| Crystal | Space group | System | Theory | Remark | Result |
|---|---|---|---|---|---|
| amorphous gallium-zinc oxide (5:1 Ga:Zn) | - | Ga atom (neighbours O at 1.87, 1.89 and 1.94 Å; H at 1.54 Å; nearest metal Ga at 3.04 Å; 1.54 Å from the defect) at an O vacancy with one H 2.0 Å away (charge -1; as H on metal; the missing O was bonded to 3 Ga; the metals nearest to the vacant site are Ga at 1.2 Å, Ga at 1.5 Å, Ga at 2.9 Å, Ga at 3.3 Å and Ga at 3.5 Å) | r2SCAN meta-GGA | such values missed their lab check; a learned potential made the glass; metals trap two of the electrons; includes a lasting rearrangement of the glass | nuclear quadrupole coupling constant C_Q of ⁷¹Ga -31.7 MHz; quadrupolar asymmetry parameter ηQ 0.28 |
| low-density a-InGaZnO4 (ρ = 5.24 g/cm³) | - | O atom (neighbours Ga at 1.84 Å (which has 4 O), Ga at 1.84 Å (4 O), Zn at 2.02 Å (4 O)), non-defective cell, melt-quench realization 7, spectrum broadened by 1 eV, photon energies calibrated using the experimental ZnO peak | r²SCAN with half a core hole | such values missed their lab check; a learned potential made the glass | rising-edge energy at 0.25 Mb in the O K-edge absorption spectrum 532.84 eV; intensity-weighted mean energy of the O K-edge absorption (528–548 eV) 538.88 eV; 1st peak energy in O K-XANES (of 2 peaks) 536.5 eV; O K-edge XAS peak position (peak 2 of 2) 546.2 eV |
| V2N | P-31m | Sb migration by the vacancy mechanism, on V's site, paired with a vacancy of V | optB86b-vdW on r²SCAN geometries | not checked against measurements; the host rearranges differently round the pair and the lone vacancy | Eb(solute–vacancy), with Eb > 0 for attraction 2.21 eV |
| cubic Ir (iridium) | #225 | C_i-F_Ir defect pair (F off-center), pair at 3.89 Å in a cell of 108 lattice sites, no bridging host atoms, 6 Ir in the first shell of C, 3 in that of F | r2SCAN meta-GGA | - | off-centre shift of fluorine relative to its lattice site 0.62 Å |
| initially bare Nb(110), after adsorbing 1.1 O per nm² | - | reaction H2O(g) → O(surface) + H2(g), 0.92 nm² cell | rev-vdW-DF2//r²SCAN+rVV10 | r2SCAN+rVV10 missed its lab check | average reaction energy from zero to this coverage -2.45 eV |
| β-Si3N4(0001) with surface densities of 6.0 nm⁻² for NH2 and 6.0 nm⁻² for NH | - | band of the symmetric N-H stretch of hydrogen-bonded NH2 bonded to Si (one mode per cell) at the reacting site after the step N-H* + RuCp2 → N-Ru(C5H5)* + CpH, computational cell 1.5 nm² in area | rev-vdW-DF2 | such values missed their lab check in r2SCAN+rVV10; the product may have lower forms | harmonic frequency 3333 cm^-1 |
| ZrSSe (Se-Zr-S from the bottom) on ZrS2 bilayer in AbC BcA stacking | - | stacking notation starts at the bottom, capitals mark anions, common in-plane lattice imposed on the layers | DFT-LDA | not checked against measurements | stacking energy relative to AbC AbC 45.74 meV per unit cell; vertical separation between the closest atomic planes of neighboring layers 2.991 Å; electrostatic potential step Δφ across the slab (vacuum above minus below) 101.0 mV; frequency of the shearing vibration between rigid layers 9.3 cm^-1; LB mode frequency (rigid-layer approximation) 37.6 cm^-1 |
| α-Ga2O3 | R-3c | interstitial Ag | r²SCAN with HSE06 band edges + a hydrogenic model with r²SCAN's band mass | a lower state may be missing; less sure for a partly filled d or f shell; the host's gap may be too narrow | ε(0/+1) − Ev 4.62 eV; donor ionization energy (0/+1) 0.02 eV |